compound, case, method, remark, result
reduced-density amorphous InGaZnO4 (ρ = 5.24 g cm⁻³), "O atom (of a hydroxyl; neighbours Ga at 1.85 Å (which has 4 O), In at 2.15 Å (3 O); H at 0.998 Å; 1.0 Å from the defect) at interstitial H (charge -1; as a hydroxyl; nearest metals Ga at 2.5 Å, Zn at 2.5 Å, In at 2.7 Å, Zn at 3.0 Å and In at 3.1 Å)", r2SCAN ΔSCF, "a learned potential made the glass; it may ionize in a larger cell; metals trap two of the electrons, and in HSE06 such forms are almost never as stable as charge +1; includes a lasting rearrangement of the glass; without the cell's charged background, about 0.2 eV higher per unit of positive charge", O 1s BE shift vs. mean O BE of the defect-free film 0.76 eV
a-SiO2 functionalized with OH at 4.1 groups/nm², "O atom (in a molecule with no bond to the surface; bonded to H and C; donating an H bond to O) of intact adsorbed hexafluoroacetylacetone (enol), adsorbed at an areal density of 0.69/nm²", PBEsol ΔSCF on r2SCAN+rVV10 geometries, "not checked against measurements; one small patch, and a learned potential made the glass; the surface is metastable, as it has a lower form", core-level O 1s binding-energy shift (relative to O bonded to H and C in gaseous Hhfac) -0.49 eV
model 2 of the SiO2/Si(111) interface, O atom (bonded to 1 H at 0.96 Å and 1 Si at 1.65 Å with an angle of 116°; 0.7 Å into the amorphous SiO2 from the interface) in a stack, r2SCAN ΔSCF on HSE06 geometries, atoms' shifts narrowly missed their lab check; one small model of the interface, ΔE_B(O 1s) referenced to the average line position inside the a-SiO2 layer -1.08 eV